{"compound": "monoclinic CsRb2LaF6", "space_group": "C2/m, no. 12", "method": "r²SCAN", "n(Cs 5p) per atom summed over filled states": 5.9, "occupied Cs 5p band center relative to the valence band maximum [eV]": -4.60, "n(Rb 4p) per atom summed over filled states": 6.0, "occupied Rb 4p band center relative to the valence band maximum [eV]": -7.35, "n(La 5d) per atom summed over filled states": 1.0, "occupied La 5d band center relative to the valence band maximum [eV]": -1.28}
{"compound": "cubic ZrNi4Ir", "space_group": "F-43m, no. 216", "method": "r²SCAN", "D(E_F) [per eV per atom]": 0.69}
{"compound": "Ag2HgSiS4", "space_group": "Pmn21", "method": "r²SCAN", "electron m* (∥ a) [m₀]": 0.19, "electron effective mass along c [m₀]": 0.22, "effective mass of electrons along the crystallographic b axis [m₀]": 0.27}
{"compound": "cubic Mg17In12", "space_group": "I-43m, no. 217", "method": "r²SCAN", "D(E_F) [per eV per atom]": 0.37}
{"compound": "tetragonal Y3ZrZn4", "space_group": "P4/mmm, no. 123", "method": "r²SCAN", "largest sphere-integrated spin magnetic moment [Bohr magnetons]": 0.21}
{"compound": "monoclinic Ru2PdPt8", "space_group": "C2/m, no. 12", "method": "r²SCAN", "formation energy from the elements [eV/atom]": 0.0}
{"compound": "cubic V2WMn", "space_group": "F-43m, no. 216", "method": "r²SCAN", "total magnetic moment per atom [μ_B/atom]": 0.2}
{"compound": "rhombohedral BaNiIrGa", "space_group": "R3m, no. 160", "method": "r²SCAN", "width of the energy range where the principal components of Re ε differ in sign [eV]": 0.00, "mean imaginary dielectric constant ε₂ due to interband transitions at wavelengths of 800 to 2500 nm": 37}
{"compound": "rhombohedral Ba2SrZn2Ga2", "space_group": "R-3m, no. 166", "method": "r2SCAN+rVV10", "modulus of rigidity (G) [GPa]": 8.9, "modulus of elasticity in tension [GPa]": 23.0, "Poisson's coefficient ν": 0.29, "mass density [g/cc]": 4.67, "modulus of hydrostatic compression [GPa]": 14.7, "universal anisotropy index A^U": 7.4}
{"compound": "orthorhombic NiMn2Te2", "space_group": "Ibam, no. 72", "method": "r2SCAN+rVV10", "electron effective mass along c [m₀]": 0.91, "effective mass of electrons along the crystallographic b axis [m₀]": 1.9, "electron m* (∥ a) [m₀]": 12}
{"compound": "hexagonal Mg3IrAg2In3", "space_group": "P-62m, no. 189", "method": "r²SCAN", "real dielectric function ε_1(633 nm)": -17, "imaginary part of the relative permittivity at 633 nm": 24}
{"compound": "orthorhombic Nb2Zn3Al3", "space_group": "Pmmm, no. 47", "method": "r²SCAN", "Nb–Al nearest-neighbor distance [angstrom]": 2.75, "distance between nearest zinc atoms [angstrom]": 2.75, "Zn–Al nearest-neighbor distance [angstrom]": 2.77}